Relaxed structures from a DFT study of a Ga vacancy near the interface of Al2SiO5 on GaN(0001)

They can include metastable forms and reference structures, such as a clean host or a free molecule. Learned potentials proposed many of the starting structures, and made any amorphous part.

A periodic cell (Al30Ga74H4N75O76Si15, charge -1, net moment 2 μB), relaxed in r2SCAN:
274
Lattice="11.4785 0 0 -0.4415 11.47 0 0.5053 -0.5656 23.5528" pbc="T T T"
N 10.292 7.848 0.033
N 7.257 8.645 0.042
N 4.197 9.454 0.041
N 1.02 10.151 0.043
N 3.578 0.96 0.073
N 0.476 1.67 0.063
N 2.691 3.982 0.09
N 8.062 5.58 0.072
N 9.403 10.887 0.082
Ga 8.472 0.733 0.503
Ga 5.388 1.493 0.5
Ga 7.561 3.761 0.567
Ga 1.451 5.378 0.585
Ga 9.897 6.021 0.589
N 4.917 6.35 0.636
Ga 0.65 8.322 0.603
Ga 5.87 9.859 0.616
Ga 2.85 10.555 0.632
Ga 2.243 2.215 0.706
Ga 10.707 3.017 0.658
Ga 4.454 4.507 0.659
Ga 6.732 6.906 0.669
Ga 8.976 9.084 0.706
Ga -0.303 11.38 0.718
N 8.5 0.697 2.493
N 5.425 1.441 2.495
N 7.62 3.75 2.535
N 2.306 2.207 2.635
N 10.717 2.985 2.606
N 4.53 4.459 2.628
N 1.454 5.306 2.563
N 9.86 6.042 2.562
N 6.804 6.823 2.634
N 0.594 8.335 2.563
N 8.984 9.106 2.634
N 5.912 9.897 2.58
N 2.776 10.638 2.597
N -0.318 11.382 2.642
N 3.682 7.567 2.817
Ga 6.75 0.2 3.192
Ga 3.664 0.939 3.208
Ga 8.938 2.475 3.175
Ga 5.864 3.212 3.19
Ga 2.754 4.01 3.217
Ga 11.179 4.778 3.201
Ga 8.096 5.527 3.2
Ga 5.008 6.275 3.154
Ga 1.902 7.064 3.212
Ga 10.313 7.821 3.213
Ga 7.204 8.607 3.238
Ga 4.129 9.373 3.158
Ga 1.03 10.108 3.234
Ga 9.379 10.901 3.223
Ga 0.549 1.701 3.257
N 8.948 2.466 5.141
N 6.747 0.19 5.158
N 3.652 0.942 5.176
N 0.558 1.696 5.209
N 5.863 3.223 5.152
N 2.758 3.995 5.179
N 11.17 4.763 5.161
N 8.083 5.522 5.163
N 4.995 6.276 5.161
N 1.883 7.065 5.188
N 10.293 7.833 5.176
N 7.189 8.599 5.191
N 4.102 9.371 5.163
N 1.007 10.122 5.193
N 9.387 10.893 5.179
Ga 11.596 -0.09 5.832
Ga 8.508 0.694 5.801
Ga 5.413 1.453 5.795
Ga 2.329 2.214 5.819
Ga 10.71 2.984 5.786
Ga 7.624 3.738 5.777
Ga 4.535 4.511 5.775
Ga 1.452 5.282 5.801
Ga 9.849 6.042 5.778
Ga 6.739 6.799 5.779
Ga 3.676 7.569 5.764
Ga 0.579 8.344 5.828
Ga 8.955 9.101 5.804
Ga 5.854 9.871 5.801
Ga 2.777 10.621 5.82
N 5.395 1.46 7.747
N 10.71 2.98 7.744
N 7.617 3.735 7.735
N 4.515 4.511 7.737
N 9.848 6.043 7.729
N 6.724 6.803 7.74
N 3.659 7.568 7.738
N 11.58 -0.095 7.805
N 8.513 0.689 7.756
N 2.316 2.204 7.794
N 1.448 5.28 7.755
N 0.58 8.361 7.79
N 8.948 9.095 7.765
N 5.844 9.871 7.763
N 2.759 10.617 7.797
Ga 8.067 5.538 8.312
Ga 6.732 0.196 8.356
Ga 3.65 0.922 8.415
Ga 0.534 1.697 8.397
Ga 8.951 2.475 8.378
Ga 5.834 3.249 8.363
Ga 2.764 4.007 8.391
Ga 11.165 4.762 8.359
Ga 4.954 6.287 8.393
Ga 1.907 7.066 8.389
Ga 10.29 7.826 8.373
Ga 7.17 8.585 8.376
Ga 4.083 9.328 8.428
Ga 9.363 10.869 8.431
Ga 1.002 10.138 8.479
N 8.077 5.551 10.243
N 6.72 0.227 10.284
N 8.954 2.49 10.342
N 5.818 3.265 10.311
N 11.17 4.754 10.314
N 1.899 7.062 10.331
N 10.313 7.813 10.315
N 7.151 8.575 10.326
N 3.64 0.916 10.39
N 0.504 1.688 10.368
N 2.742 4.005 10.363
N 4.938 6.265 10.361
N 4.076 9.304 10.392
N 9.312 10.857 10.412
N 0.981 10.169 10.506
Ga 7.601 3.794 10.846
Ga 5.405 1.467 10.934
Ga 2.288 2.206 10.887
Ga 9.835 6.039 10.855
Ga 6.716 6.78 10.89
Ga 5.848 9.889 10.921
Ga 8.448 0.715 10.973
Ga 10.703 3.005 10.977
Ga 4.503 4.51 11.034
Ga 1.437 5.303 10.951
Ga 0.585 8.322 10.964
Ga 8.919 9.021 11.022
Ga 11.484 -0.068 11.059
Ga 3.643 7.527 11.118
Ga 2.818 10.594 11.123
H 9.054 8.682 12.505
O 5.96 10.368 12.637
O 7.559 3.831 12.695
O 9.781 5.67 12.703
O 6.816 6.4 12.68
O 8.341 1.088 12.843
O 5.441 1.816 12.796
O 2.221 2.083 12.754
O 1.165 5.466 12.847
O 0.922 8.178 12.795
O 11.058 0.366 12.912
O 11.094 3.152 12.89
O 4.149 4.165 12.894
O 3.538 7.093 12.898
O 3.271 10.454 12.901
Al 7.098 2.266 13.4
Al 0.599 1.762 13.511
Al 11.135 4.83 13.477
Al 8.175 5.437 13.492
Al 3.857 2.24 13.596
Al 2.104 6.688 13.78
Al 9.478 0.183 13.918
O 8.097 10.096 14.019
Si 6.41 10.079 14.121
Si 0.511 8.835 14.223
Al 6.335 7.04 14.288
Si 4.23 4.777 14.423
Si 2.839 10.808 14.396
O 10.456 8.932 14.524
O 1.296 10.226 14.451
O 8.114 7.05 14.605
O 5.902 8.64 14.626
O 3.449 0.909 14.668
O 5.501 5.618 14.846
O 8.68 4.487 14.879
Al 8.794 8.652 14.877
O 7.075 2.349 15.072
O 4.054 3.263 15.116
O 2.88 5.501 15.052
O 1.105 7.545 15.115
O 6.435 -0.313 15.218
O 0.744 1.648 15.18
O 11.162 5.223 15.25
O 9.675 0.722 15.517
O 3.499 10.266 15.854
Si 9.728 4.725 16.002
O 8.518 9.251 16.439
Al 11.535 6.727 16.474
Al 0.959 0.73 16.565
Si 6.6 2.399 16.555
Al 5.549 -0.361 16.696
Al 3.502 2.361 16.686
O 5.216 1.506 16.829
O 10.064 3.313 16.772
O 1.72 3.476 16.848
Al 2.709 5.017 16.906
O 9.68 6.074 16.946
O 0.693 10.492 16.889
Al 9.412 1.371 17.061
O 6.506 3.872 17.148
O 2.594 0.928 17.279
O 1.429 6.157 17.448
Al 2.576 10.596 17.397
O 7.674 1.597 17.544
O 3.845 6.534 17.496
O 6.743 6.783 17.517
O 11.077 8.102 17.459
Al 11.674 3.191 17.616
O 3.894 3.831 17.733
O 11.267 1.356 17.873
Si 8.084 9.708 17.874
O 6.476 10.172 17.861
Si 0.33 9.368 18.026
Al 8.426 6.722 18.196
Si 5.307 6.88 18.208
O 1.971 8.999 18.22
O 4.122 10.784 18.234
O 9.317 -0.289 18.257
Al 5.456 4.018 18.506
Al 2.446 7.278 18.47
O 8.374 8.417 18.822
O 11.289 4.123 19.014
O 4.872 8.205 19.003
Al 5.288 9.897 19.189
O 11.184 10.184 19.234
Al 10.691 0.146 19.286
O 9.178 2.551 19.288
O 8.782 5.295 19.272
O 5.393 5.612 19.309
Al 7.524 1.866 19.438
Si 9.778 4.08 19.608
O 6.158 2.94 19.667
O 7.186 0.289 20.147
O 2.214 6.903 20.095
O 10.66 0.911 20.927
Al 5.685 6.024 21.015
O 5.421 9.949 20.988
O 10.166 3.75 21.216
O 1.732 -0.395 21.292
O 7.714 2.351 21.347
O 1.422 2.562 21.303
O 2.379 4.711 21.288
O 11.552 5.93 21.283
O 9.4 7.382 21.269
O 6.418 7.553 21.257
O 8.087 9.894 21.337
O 4.593 2.485 21.44
O 0.315 8.586 21.426
O 2.988 9.056 21.377
Si 6.779 10.811 21.472
Al 9.449 2.161 21.615
Si 6.164 3.006 21.593
Al 0.479 4.248 21.585
Si 2.567 6.331 21.565
O 4.19 6.665 21.621
O 6.306 4.615 21.693
Al 7.966 8.192 21.697
Al 0.839 0.984 21.759
Al 3.061 3.181 21.799
Si 10.891 7.277 21.813
Al 4.613 8.471 21.838
Si 1.556 9.574 21.825
H 4.036 0.385 22.606
H 8.541 5.045 22.605
H 9.907 10.246 22.616
N 7.214 -0.282 23.232
N 2.137 6.487 23.226
N 9.469 1.953 23.479
N 6.291 2.722 23.462
N 11.696 4.165 23.512

A periodic cell (Al30Ga74H4N75O76Si15, charge +4, net moment 1 μB), relaxed in HSE06:
274
Lattice="11.4785 0 0 -0.4415 11.47 0 0.5053 -0.5656 23.5528" pbc="T T T"
N 0.502 1.654 0.037
N 2.716 3.913 0.046
N 8.095 5.53 0.029
N 10.363 7.821 0.028
N 9.429 10.874 0.03
N 3.632 0.813 0.09
N 1.048 10.138 0.085
Ga 8.522 0.727 0.484
Ga 5.426 1.377 0.538
Ga 7.613 3.694 0.524
N 4.118 9.018 0.507
Ga 10.716 2.99 0.621
Ga 4.461 4.191 0.648
Ga 1.471 5.251 0.622
Ga 9.943 5.985 0.591
Ga 8.994 9.087 0.627
Ga 6.06 9.84 0.57
Ga 2.259 2.12 0.69
Ga 7.026 6.949 0.696
Ga 0.62 8.361 0.669
Ga -0.313 11.387 0.722
Ga 2.783 10.528 0.791
N 4.301 7.939 1.13
N 3.784 7.711 2.386
N 8.516 0.709 2.454
N 5.428 1.458 2.501
N 7.643 3.751 2.489
N 4.55 4.543 2.504
N 1.492 5.336 2.545
N 9.869 6.05 2.533
N 5.905 9.928 2.519
N 2.327 2.228 2.603
N 10.733 3.003 2.561
N 6.784 6.816 2.56
N 0.608 8.366 2.576
N 8.986 9.111 2.568
N -0.314 11.398 2.628
N 2.768 10.679 2.684
Ga 6.778 0.232 3.196
Ga 8.961 2.482 3.174
Ga 5.901 3.236 3.176
Ga 2.771 4.021 3.217
Ga 11.179 4.781 3.21
Ga 8.111 5.508 3.198
Ga 5.026 6.299 3.165
Ga 1.871 7.092 3.212
Ga 10.293 7.832 3.22
Ga 7.216 8.633 3.223
Ga 9.382 10.906 3.219
Ga 3.673 0.994 3.264
Ga 0.556 1.723 3.259
Ga 4.154 9.506 3.287
Ga 1.006 10.149 3.301
N 6.752 0.202 5.135
N 8.956 2.481 5.117
N 5.861 3.253 5.11
N 2.777 4.012 5.142
N 11.18 4.782 5.14
N 8.078 5.539 5.129
N 4.974 6.316 5.087
N 1.926 7.092 5.125
N 7.19 8.609 5.146
N 3.661 0.962 5.191
N 0.566 1.716 5.187
N 10.299 7.841 5.151
N 4.115 9.377 5.181
N 1.008 10.137 5.214
N 9.387 10.901 5.154
Ga 11.587 -0.066 5.844
Ga 8.515 0.708 5.806
Ga 5.429 1.474 5.806
Ga 2.329 2.232 5.835
Ga 10.715 2.996 5.797
Ga 7.632 3.748 5.777
Ga 4.541 4.528 5.78
Ga 1.464 5.295 5.795
Ga 9.848 6.054 5.784
Ga 6.744 6.817 5.777
Ga 3.681 7.585 5.813
Ga 0.577 8.353 5.835
Ga 8.961 9.113 5.808
Ga 5.886 9.891 5.829
Ga 2.772 10.648 5.858
N 8.506 0.699 7.742
N 5.409 1.466 7.739
N 10.71 2.987 7.737
N 7.617 3.74 7.715
N 4.518 4.523 7.716
N 1.452 5.292 7.728
N 9.84 6.049 7.714
N 6.716 6.808 7.713
N 3.659 7.57 7.736
N 8.945 9.102 7.745
N 11.578 -0.082 7.787
N 2.318 2.217 7.782
N 0.573 8.353 7.771
N 5.856 9.877 7.759
N 2.762 10.621 7.799
Ga 8.062 5.538 8.316
Ga 6.739 0.2 8.384
Ga 3.659 0.936 8.409
Ga 0.537 1.704 8.403
Ga 8.948 2.479 8.386
Ga 5.839 3.257 8.366
Ga 2.762 4.014 8.394
Ga 11.163 4.772 8.355
Ga 4.958 6.289 8.41
Ga 1.9 7.072 8.4
Ga 10.277 7.83 8.382
Ga 7.178 8.584 8.389
Ga 4.097 9.333 8.431
Ga 9.36 10.882 8.421
Ga 0.988 10.138 8.462
N 8.065 5.538 10.238
N 6.723 0.21 10.315
N 8.949 2.485 10.347
N 5.815 3.263 10.305
N 11.164 4.761 10.298
N 1.886 7.068 10.328
N 10.282 7.815 10.321
N 7.157 8.563 10.327
N 3.651 0.916 10.37
N 0.514 1.686 10.366
N 2.731 3.997 10.357
N 4.933 6.261 10.361
N 4.089 9.296 10.371
N 9.311 10.876 10.373
N 0.956 10.157 10.461
Ga 5.414 1.468 10.934
Ga 2.297 2.191 10.893
Ga 7.595 3.785 10.862
Ga 1.43 5.305 10.944
Ga 9.82 6.033 10.857
Ga 6.716 6.771 10.899
Ga 5.853 9.871 10.947
Ga 11.474 -0.072 11.039
Ga 8.459 0.71 10.989
Ga 10.706 3.006 10.954
Ga 4.494 4.501 11.023
Ga 0.558 8.321 10.956
Ga 8.915 9.052 11.019
Ga 2.792 10.582 11.021
Ga 3.634 7.53 11.11
H 9.081 8.964 12.546
O 7.562 3.784 12.712
O 9.766 5.649 12.701
O 6.812 6.371 12.684
O 6.033 10.183 12.697
O 5.474 1.793 12.806
O 2.263 1.935 12.764
O 1.163 5.47 12.831
O 0.796 8.156 12.801
O 3.125 10.334 12.804
O 11.034 0.338 12.907
O 8.341 1 12.889
O 11.13 3.14 12.853
O 4.116 4.111 12.872
O 3.508 7.105 12.89
Al 7.128 2.221 13.434
Al 11.139 4.814 13.447
Al 0.589 1.734 13.47
Al 8.167 5.394 13.503
Al 3.877 2.172 13.585
Al 2.073 6.71 13.76
Al 9.487 0.099 13.953
Si 0.392 8.806 14.224
Si 6.378 9.985 14.22
Al 6.277 6.966 14.286
O 8.069 10.038 14.338
Si 2.668 10.693 14.261
Si 4.168 4.729 14.386
O 1.081 10.28 14.358
O 3.723 0.71 14.647
O 8.047 6.943 14.665
O 10.377 8.772 14.705
O 5.46 5.525 14.83
O 5.904 8.553 14.765
O 8.732 4.414 14.859
O 2.859 5.51 15.04
O 0.847 1.689 15.133
O 7.137 2.279 15.13
O 3.914 3.218 15.086
O 1.106 7.581 15.12
Al 8.71 8.513 15.073
O 6.326 -0.349 15.223
O 11.206 5.188 15.229
O 9.835 0.652 15.547
O 3.239 10.092 15.705
Si 9.78 4.697 15.963
Al 4.934 0.016 16.105
Al 11.514 6.755 16.434
Al 0.88 0.701 16.48
Si 6.628 2.428 16.595
Al 3.383 2.489 16.734
O 5.151 1.688 16.805
O 10.082 3.31 16.809
Al 2.701 5.067 16.844
O 8.578 8.674 16.818
O 1.747 3.481 16.908
O 9.726 6.071 16.876
O 0.6 10.474 16.905
Al 9.433 1.384 17.016
O 2.585 0.897 17.132
O 6.579 3.894 17.219
Al 2.482 10.535 17.294
O 1.426 6.163 17.397
O 3.862 6.676 17.517
O 7.723 1.648 17.625
Al 11.69 3.199 17.643
O 11.128 8.037 17.609
O 3.905 3.961 17.704
O 6.708 6.885 17.678
O 11.279 1.373 17.875
O 4.137 10.809 17.886
Al 8.485 6.824 18.039
Si 0.316 9.372 18.084
Si 8.212 9.597 18.089
O 6.713 10.076 18.14
O 9.458 -0.403 18.235
O 1.971 9.048 18.232
Si 5.267 6.941 18.314
Al 2.381 7.316 18.357
Al 5.452 4.089 18.496
Al 5.248 10.019 18.934
O 11.352 4.18 19.032
O 8.845 5.396 19.212
O 4.797 8.281 19.203
O 8.456 8.324 19.174
Al 10.768 0.167 19.268
O 11.247 10.19 19.326
O 9.233 2.647 19.435
O 5.322 5.643 19.389
Al 7.557 2.055 19.454
Si 9.833 4.207 19.606
O 6.123 3.053 19.743
O 2.303 7.029 20.013
O 7.538 0.611 20.472
O 5.503 10.103 20.791
O 10.73 0.97 20.884
Al 8.12 8.152 20.995
Al 5.593 5.99 21.104
O 6.431 7.519 21.135
Al 4.686 8.434 21.091
O 10.258 3.914 21.225
O 2.504 4.69 21.225
O 1.832 -0.367 21.332
O 1.478 2.565 21.288
O 9.573 7.25 21.277
O 8.139 9.863 21.295
O 7.765 2.858 21.415
O 0.519 6.033 21.426
Si 2.467 6.315 21.428
Si 6.877 10.823 21.434
O 4.63 2.327 21.482
Al 9.452 2.26 21.468
Al 0.566 4.205 21.542
O 0.467 8.598 21.457
Si 6.133 3.026 21.639
O 4.114 6.762 21.632
O 3.174 9.192 21.564
Al 0.865 0.989 21.729
Al 3.131 3.133 21.738
Si 11.042 7.304 21.836
Si 1.67 9.626 21.872
O 5.85 4.615 22.061
H 4.085 0.225 22.624
H 8.615 5.009 22.564
H 9.926 10.262 22.563
N 7.198 -0.432 23.238
N 2.165 6.459 23.238
N 9.492 1.923 23.375
N 6.34 2.581 23.477
N 11.75 4.159 23.48
N 7.797 8.028 23.486

A periodic cell (Al30Ga74H4N75O76Si15, charge +3), relaxed in HSE06:
274
Lattice="11.4785 0 0 -0.4415 11.47 0 0.5053 -0.5656 23.5528" pbc="T T T"
N 0.486 1.631 0.019
N 8.076 5.543 0.047
N 9.406 10.882 0.028
N 3.62 0.806 0.097
N 2.697 3.898 0.052
N 1.022 10.112 0.082
Ga 8.512 0.736 0.497
Ga 5.405 1.402 0.55
N 4.122 9.023 0.529
Ga 10.719 2.99 0.613
Ga 7.602 3.716 0.56
Ga 1.465 5.327 0.564
Ga 9.945 5.995 0.564
Ga 0.65 8.272 0.592
Ga 8.994 9.081 0.604
Ga 6.026 9.861 0.586
Ga 2.23 2.111 0.689
Ga 4.422 4.148 0.69
Ga 7.01 6.976 0.704
Ga -0.321 11.36 0.711
Ga 2.755 10.501 0.779
N 4.312 7.948 1.151
N 3.78 7.712 2.403
N 8.503 0.714 2.465
N 5.414 1.473 2.508
N 7.63 3.757 2.509
N 4.536 4.538 2.527
N 1.48 5.335 2.527
N 9.86 6.053 2.523
N 0.596 8.359 2.542
N 5.889 9.95 2.538
N 2.313 2.227 2.605
N 10.728 3 2.56
N 6.775 6.823 2.572
N 8.981 9.116 2.563
N -0.325 11.398 2.623
N 2.755 10.678 2.679
Ga 6.766 0.244 3.207
Ga 8.959 2.488 3.175
Ga 5.889 3.244 3.194
Ga 2.741 4.028 3.212
Ga 11.179 4.788 3.188
Ga 8.11 5.524 3.196
Ga 5.016 6.306 3.168
Ga 1.864 7.095 3.182
Ga 10.297 7.837 3.197
Ga 7.211 8.646 3.215
Ga 9.375 10.904 3.213
Ga 3.654 0.992 3.26
Ga 0.544 1.717 3.256
Ga 4.139 9.51 3.291
Ga 0.99 10.131 3.277
N 6.745 0.215 5.146
N 8.951 2.49 5.119
N 5.855 3.263 5.123
N 2.768 4.019 5.143
N 11.176 4.789 5.13
N 8.075 5.549 5.13
N 4.967 6.325 5.093
N 1.922 7.101 5.113
N 10.297 7.85 5.143
N 7.184 8.622 5.146
N 3.653 0.969 5.191
N 0.56 1.719 5.189
N 4.107 9.387 5.187
N 1.002 10.142 5.202
N 9.383 10.91 5.154
Ga 11.586 -0.064 5.842
Ga 8.514 0.717 5.804
Ga 5.416 1.484 5.81
Ga 2.322 2.24 5.834
Ga 10.713 3.008 5.788
Ga 7.628 3.76 5.776
Ga 4.53 4.539 5.779
Ga 1.457 5.308 5.785
Ga 9.849 6.064 5.774
Ga 6.739 6.827 5.769
Ga 3.67 7.595 5.812
Ga 0.577 8.361 5.826
Ga 8.961 9.119 5.799
Ga 5.877 9.9 5.828
Ga 2.76 10.655 5.857
N 8.508 0.711 7.742
N 5.398 1.483 7.742
N 10.71 3.002 7.73
N 7.614 3.754 7.716
N 4.515 4.539 7.716
N 1.45 5.309 7.724
N 9.844 6.062 7.709
N 6.715 6.82 7.708
N 3.656 7.587 7.741
N 8.948 9.112 7.741
N 11.582 -0.074 7.793
N 2.315 2.232 7.785
N 0.58 8.372 7.771
N 5.847 9.89 7.762
N 2.758 10.637 7.802
Ga 8.065 5.554 8.307
Ga 6.734 0.219 8.37
Ga 3.65 0.949 8.423
Ga 0.531 1.718 8.399
Ga 8.95 2.495 8.378
Ga 5.834 3.273 8.366
Ga 2.76 4.033 8.392
Ga 11.165 4.784 8.353
Ga 4.957 6.305 8.406
Ga 1.898 7.084 8.404
Ga 10.287 7.843 8.375
Ga 7.177 8.598 8.375
Ga 4.085 9.351 8.445
Ga 9.362 10.891 8.421
Ga 0.996 10.152 8.483
N 8.074 5.559 10.23
N 6.715 0.237 10.294
N 8.951 2.506 10.336
N 5.814 3.283 10.306
N 11.17 4.773 10.3
N 1.892 7.081 10.334
N 10.306 7.83 10.315
N 7.159 8.581 10.31
N 3.638 0.936 10.385
N 0.505 1.706 10.359
N 2.737 4.024 10.353
N 4.939 6.28 10.357
N 4.077 9.319 10.395
N 9.315 10.885 10.38
N 0.978 10.18 10.497
Ga 7.597 3.805 10.848
Ga 9.83 6.051 10.849
Ga 5.402 1.487 10.936
Ga 2.284 2.224 10.888
Ga 6.721 6.791 10.887
Ga 5.855 9.893 10.916
Ga 11.482 -0.051 11.045
Ga 8.452 0.728 10.965
Ga 10.703 3.022 10.967
Ga 4.497 4.524 11.032
Ga 1.433 5.32 10.954
Ga 0.576 8.339 10.977
Ga 8.921 9.055 11.006
Ga 3.64 7.54 11.118
Ga 2.813 10.614 11.114
H 9.085 8.866 12.52
O 6.043 10.255 12.648
O 7.56 3.814 12.696
O 9.777 5.672 12.694
O 6.825 6.402 12.672
O 8.337 1.043 12.848
O 5.443 1.817 12.803
O 2.219 2.075 12.752
O 1.165 5.483 12.848
O 0.895 8.193 12.818
O 11.058 0.362 12.906
O 11.102 3.162 12.875
O 4.135 4.166 12.891
O 3.533 7.101 12.896
O 3.25 10.493 12.902
Al 7.108 2.244 13.402
Al 0.59 1.769 13.502
Al 11.135 4.838 13.463
Al 8.173 5.423 13.483
Al 3.85 2.245 13.588
Al 2.103 6.704 13.777
Al 9.486 0.139 13.907
Si 6.416 10.029 14.155
O 8.103 10.058 14.196
Al 6.326 7.024 14.276
Si 0.496 8.835 14.25
Si 4.229 4.779 14.413
Si 2.8 10.833 14.387
O 1.263 10.243 14.472
O 8.101 7.006 14.619
O 10.453 8.882 14.626
O 3.436 0.928 14.693
O 5.911 8.61 14.707
O 5.509 5.598 14.838
O 8.723 4.462 14.855
Al 8.792 8.58 14.967
O 7.137 2.324 15.086
O 4.045 3.27 15.112
O 2.896 5.518 15.073
O 1.126 7.557 15.139
O 6.395 -0.313 15.184
O 0.726 1.672 15.182
O 11.19 5.225 15.257
O 9.717 0.668 15.51
O 3.457 10.282 15.854
Si 9.755 4.735 15.976
Al 0.943 0.704 16.529
Si 6.615 2.397 16.547
Al 0.088 6.738 16.472
Al 5.438 -0.336 16.591
Al 3.477 2.367 16.656
O 8.593 8.876 16.66
O 5.226 1.524 16.83
O 10.062 3.325 16.788
Al 9.438 1.49 16.941
O 1.732 3.466 16.868
Al 2.707 5.007 16.879
O 9.693 6.073 16.929
O 0.683 10.475 16.932
O 6.545 3.859 17.171
O 2.571 0.928 17.277
Al 2.558 10.603 17.411
O 7.724 1.613 17.549
O 1.448 6.135 17.474
Al 11.687 3.178 17.622
O 3.868 6.68 17.592
O 6.719 6.886 17.619
O 11.134 8.046 17.576
O 3.909 3.867 17.709
O 11.22 1.348 17.848
O 6.507 10.085 17.83
Si 8.088 9.663 17.929
Al 8.438 6.737 18.107
Si 0.348 9.361 18.08
O 4.14 10.806 18.201
O 9.297 -0.383 18.312
Si 5.3 6.963 18.327
O 1.987 9.016 18.289
Al 5.464 4.039 18.487
Al 2.399 7.272 18.492
O 11.274 4.081 19.04
O 8.316 8.402 19.043
Al 10.695 0.136 19.237
Al 5.404 10.177 19.211
O 8.784 5.331 19.256
O 5.404 5.613 19.341
O 4.921 8.3 19.254
O 11.198 10.182 19.283
Al 7.485 1.818 19.395
O 9.13 2.559 19.434
Si 9.761 4.109 19.623
O 6.192 2.989 19.709
O 6.907 0.197 20.018
O 2.408 6.964 20.165
O 10.708 0.902 20.883
Al 8.114 8.298 20.879
Al 5.843 5.918 21.024
O 6.557 7.486 21.088
Al 4.69 8.287 21.123
O 5.438 9.91 21.076
O 10.139 3.801 21.242
O 9.531 7.446 21.217
O 8.104 10.021 21.222
O 1.867 -0.423 21.325
O 1.44 2.541 21.269
O 2.457 4.687 21.286
O 11.667 5.928 21.257
O 7.651 2.077 21.355
O 4.609 2.386 21.449
O 0.467 8.553 21.423
Al 9.457 2.151 21.501
Al 0.498 4.226 21.543
Si 6.749 10.827 21.463
Si 6.169 2.908 21.564
Si 2.678 6.286 21.607
O 3.155 9.019 21.627
Al 0.88 0.938 21.703
Al 3.078 3.122 21.745
O 4.343 6.587 21.666
O 6.325 4.519 21.826
Si 10.996 7.272 21.776
Si 1.667 9.551 21.872
H 4.062 0.212 22.631
H 8.569 5.029 22.583
H 9.912 10.276 22.561
N 7.183 -0.382 23.245
N 2.241 6.454 23.266
N 9.475 1.933 23.407
N 6.329 2.617 23.463
N 11.726 4.14 23.475
N 10.83 7.251 23.541
N 7.767 8.067 23.529
